First-principles data

[r²SCAN+rVV10] cubic Ag2MgZn [Fm-3m], (210) surface: E_surf = 1.32 J/m²
[DFT-PBEsol] Y3In [P63/mmc], (10-10) surface: E_surf = 1.07 J/m²
[r²SCAN+rVV10] ZrSnO3 [Amm2], (031) surface: E_surf = 1.09 J/m²
[DFT-r2SCAN] monoclinic Al7Au4Y3 [C2/m], (112) surface: E_surf = 1.22 J/m²
[DFT-r2SCAN] Nb6Ni6Zn [R-3m], (10-14) surface: E_surf = 2.50 J/m²
[DFT-r2SCAN] hexagonal AlC2Cr4Ga [P-6m2], (10-11) surface: E_surf = 1.98 J/m²
[DFT-r2SCAN] cubic pyrochlore calcium pyrotantalate, (111) surface (remark: may be polar): E_surf = 2.23 J/m²
[DFT-r2SCAN] tetragonal B2Mo2Ti [P4/mbm], (111) surface: E_surf = 3.32 J/m²
[r²SCAN+rVV10] Mg3Te2Se [Cmc21], (110) surface: E_surf = 0.48 J/m²
[DFT-r2SCAN] orthorhombic CGaTi3 [Cmcm], (001) surface: E_surf = 2.28 J/m²
[r²SCAN+rVV10] RbSH [I4/m], (101) surface: E_surf = 0.27 J/m²
[DFT (LDA)] LaPd3Pt2 [Cmmm], (100) surface: E_surf = 1.86 J/m²